{"compound": "an SnS-type monolayer of Sn2SSe (Sn and S above, Sn and Se below)", "system": "relaxed from a polar start", "method": "r2SCAN+rVV10", "remark": "not checked against measurements", "lattice constant along the armchair axis [Å]": 4.452, "lattice constant along the zigzag axis [Å]": 4.062, "thickness between its outer atomic planes [Å]": 2.95, "polar displacement of the metals along the armchair axis [Å]": 0.420, "in-plane 2D polarization [pC/m]": 333, "electrostatic potential step (vacuum above minus below) [V]": 0.006}
{"compound": "1L SiGeSeTe (SnS-type, top Si/Se, bottom Ge/Te)", "system": "polar input structure, geometry optimized", "method": "GGA-PBEsol", "remark": "not checked against measurements; another form is lower than the polar one", "lattice constant along the armchair axis [Å]": 4.221, "lattice constant along the zigzag axis [Å]": 3.989, "thickness between its outer atomic planes [Å]": 2.78, "polar displacement of the metals along the armchair axis [Å]": 0.322, "electrostatic potential step (vacuum above minus below) [V]": -0.350}